Simulation summary

Q: What does LAK + Landauer transport give for the CsCl-type RuAl Σ3 (111)[1-10] symmetric tilt boundary with Si replacing Al (6.49 solute atoms per nm²) (remark: the same calculation in r2SCAN missed its lab check on pure metals' clean boundaries; the solute hardly binds there; the solute's site lies off the boundary plane; may not be converged)?
A: The increase in resistance-area product over the clean boundary is 0.030 fΩ m², the area-normalized resistance is 1.56 fΩ m², the R̄ is 68.4 % and the G/A (Landauer) is 0.4387 ×10¹⁵ S/m².

Task: estimate the HSE06-D3(BJ)//r²SCAN+rVV10 result for the reaction O-H* + Si2Cl6 → O-Si(SiCl3)Cl2* + HCl at a full inhibitor layer of (dimethylamino)trimethylsilane (bound by SiMe3(NMe2) + H* → SiC3H9* + C2H7N; 2.8 per nm²) on amorphous SiO2 with 4.1 OH per nm² (1.45 nm² cell) (remark: not checked against measurements; one patch of a glass that a learned potential made; the slab has a lower form).
Answer: ETS − E(separated reactants) 1.97 eV, reaction barrier from the adsorbed state 2.61 eV, ETS(inhibited) − ETS(uninhibited), each at its best site 2.02 eV, adsorbed-product state energy with respect to the isolated reactants 0.66 eV and overall reaction energy, separated reactants to separated products 0.90 eV

Q: What does PBE0-D3(BJ) give for the gas-phase reaction AlHF2 → AlF + HF (remark: the same calculation in ωB97M-V missed its lab check)?
A: The reaction enthalpy at 298 K is 226.3 kJ/mol and the ΔrS at 298 K, 1 bar is 124 J/(mol K).

Task: estimate the r²SCAN+rVV10 result for a short-circuited Ru(0001)/Hf0.5Zr0.5O2(111)/Ru(0001) capacitor with a polar Pca2_1 film (6 cation planes thick, ordered alloy, hcp Ru strained to fit the film, abrupt single-domain model, polarization counted from cubic fluorite, with 1/2 H added for each outermost cation at its top interface, polarized toward the top interface) (remark: not checked against measurements).
Answer: out-of-plane electric field in the film (negative when opposite to the polarization) 0.6 MV/cm

Q: What does PBEsol + Landauer transport give for the asymmetric 48.2° grain boundary (5 -7 1)/(-1 -1 1) (Σ15) in L12 Zr3Al (remark: the same calculation in r2SCAN missed its lab check on pure metals' clean boundaries)?
A: The area-normalized resistance is 2.72 fΩ m², the mean electron reflection probability for incidence from the (5 -7 1) grain is 58.4 %, the mean electron reflection probability for incidence from the (-1 -1 1) grain is 56.7 % and the G/A (Landauer) is 0.2119 ×10¹⁵ S/m².

Q: What does ωB97M-V//r²SCAN+rVV10 give for the reaction Hf* + 4 F* + 2 Hacnac(g) → Hf vacancy + HfF2(acnac)2(g) + 2 HF(g) (acnac = 4-iminopent-2-en-2-olate) at a top Hf atom (originally bonded to already come out onto the surface, 6.3 Å from its site, and has 6 F) on fluorinated (-111) facet of m-HfO2 carrying 18.3 F per square nanometre (in a rebuilt form of the surface, 1.31 nm² cell) (remark: r2SCAN+rVV10 missed its lab check on which materials etch; the surface has many rebuilt forms, and lower ones may exist; the surface is metastable, as it has a lower form)?
A: The ΔE_overall per atom removed is 2.56 eV.

Q: What does transition-state theory on optB88-vdW//r²SCAN+rVV10 give for the reaction SiH3(NSi2H6) → Si3NH7* + H* + H* (in which further bonds part too) on W(110) (clean surface) (1.13 nm² cell, gas at 10 Pa) (remark: r2SCAN+rVV10 missed its lab check on sticking probabilities; assumes that the H is carried off; no saddle was found; other bonds change too; the path is probably at a poor site; with estimated vibrations)?
A: The log10(net TOF / s⁻¹) at 150 °C, without competing reactions is 1.6, the log10(net TOF / s⁻¹) at 250 °C, without competing reactions is 3.7, the log10(net TOF / s⁻¹) at 350 °C, without competing reactions is 4.3 and the log10(net TOF / s⁻¹) at 450 °C, without competing reactions is 4.3.

Q: What does r2SCAN give for an In atom (with a share of the trapped electrons; neighbours O at 2.16, 2.18, 2.43 and 2.59 Å; nearest metal Ga at 2.75 Å; 1.73 Å from the defect) at an O vacancy holding one H (charge -1; as H on metal; the missing O was bonded to 1 In, 1 Ga and 1 Zn; nearest metals Ga at 1.4 Å, In at 1.7 Å, Zn at 2.2 Å, Zn at 3.3 Å and In at 3.5 Å) in amorphous InGaZnO4 (a-InGaZnO4) (remark: such values missed their lab check, which had only other elements; a learned potential made the glass; metals trap two of the electrons, and in HSE06 such forms are almost never as stable as charge +1)?
A: The ¹¹⁵In C_Q is -334 MHz and the quadrupolar asymmetry is 0.72.

Task: estimate the HSE06 on r²SCAN geometries result for a Zn atom (neighbours O at 1.97, 1.97, 1.99 and 2.08 Å; nearest metal Zn at 3.09 Å; 4.59 Å from the defect) at an O vacancy (charge +1; the missing O was bonded to 2 Ga and 2 Zn; nearest metals Ga at 1.9 Å, Zn at 2.4 Å, Zn at 2.4 Å, Ga at 2.7 Å and Ga at 3.5 Å) in amorphous indium gallium zinc oxide with an atomic ratio of In:Ga:Zn = 1:3:6 (remark: not checked against measurements; a learned potential made the glass; the isotropic part lacks core polarization; this form is never the stable one in HSE06).
Answer: zinc-67 isotropic hyperfine constant 6.8 MHz, ⁶⁷Zn hyperfine principal value (smallest in magnitude) 6.2 MHz, ⁶⁷Zn hyperfine tensor eigenvalue of second-largest magnitude 6.5 MHz and principal ⁶⁷Zn hyperfine coupling constant of largest magnitude 7.6 MHz

Task: estimate the rev-vdW-DF2 result for the reaction Si(CH3)(N(C(CH3)(NCH3))(CH3))* → SiN(C(CH3)(NCH3))(CH3)* + CH3* on Ru(0001) (remark: this method missed its lab check).
Answer: intrinsic activation energy of the surface step, from the adsorbed reactant 1.29 eV

Q: What does HSE06 give for C on Te's site in ZnTe (space group F-43m) (remark: a further charge may be stable)?
A: The highest stable charge q is 0.00 e and the lowest stable charge state q is -2 e.

Q: What does ωB97X-D3(BJ) give for the transition state of the gas-phase ligand exchange TiBr4 + Al(C2H5)3 → Ti(C2H5)Br3 + Al(C2H5)2Br (singlet path, step 1 of 2)?
A: The absolute value of the imaginary frequency is 65 cm-1 and the sum of Hirshfeld charges on the atoms of the first reactant is 0.21 e.